We ran r²SCAN on a Zn atom (bonded to 4 O; 3.21 Å from the defect) at an O vacancy holding one H (charge -1; as H on metal; the missing O was bonded to 3 In and 1 Zn; nearest metals Zn at 1.5 Å, Zn at 1.7 Å, Zn at 1.8 Å, Zn at 2.4 Å and Zn at 3.2 Å) in amorphous InGaZnO4 (remark: not checked against measurements; a learned potential made the glass; metals trap two of the electrons, and in HSE06 such forms are almost never as stable as charge +1; includes a lasting rearrangement of the glass; without the cell's charged background, about 0.2 eV higher per unit of positive charge; with the core hole its sign may differ) and found that its initial-state Zn 1s binding energy relative to the average for zinc in the defect-free film is -0.34 eV and its initial-state Zn 1s core-level binding energy shift relative to the same atom in the defect-free structure is 0.17 eV.